{"formula": "SrRh2Sn2", "sg": "P4/nmm", "xc": "HSE06", "mean density of states in a window of roughly ±0.2 eV centred on EF [states/eV per atom]": 0.411}
{"formula": "K2CoS2", "sg": "Ibam, orthorhombic", "case": "K-site Rb, 1 in 12", "xc": "HISS", "remark": "not the ground state", "calculated largest Eg near the Fermi energy [eV]": 3.487, "calculated HOMO-LUMO gap [eV]": 3.487, "total magnetization of the cell [Bohr magnetons]": 18, "maximum local spin moment [Bohr magnetons]": 2.636}
{"formula": "OsBiSe", "sg": "P21/c", "case": "(010) surface, 6.4 Å film", "xc": "r2SCAN", "VBM depth below vacuum [eV]": 4.63}
{"formula": "ordered Sn0.8Ge0.2Te", "sg": "I4, tetragonal", "case": "(100) facet, 9.8 Å film", "xc": "r2SCAN", "electron affinity χ [eV]": 3.63}
{"formula": "MnRh2Ga", "sg": "Fm-3m, cubic", "case": "(110) facet, 4.2 Å film", "xc": "HSE06", "remark": "doubtful", "magnetic moment [μB per atom]": 1.27}
{"formula": "CaHgI2", "sg": "R-3m", "case": "(11-20) surface, 15.4 Å film", "xc": "PBEsol", "remark": "doubtful: this method may have relaxed the cell to another structure than the given one", "E_surf [J/m^2]": 0.22}
{"formula": "delta-lithium aluminum oxide", "xc": "r2SCAN", "calculated minimum vertical band gap [eV]": 7.465}
{"formula": "Si8C7Ge", "sg": "Pmm2", "case": "neutral Si vacancy (site 4 of 6), 32-atom cell", "xc": "PBEsol", "mean density of states in a window of roughly ±0.4 eV centred on EF [states/eV per atom]": 0.160}